Cs2SrPbCl6 [Fm-3m] | HSE06 | ΔH_f -2.01 eV per atom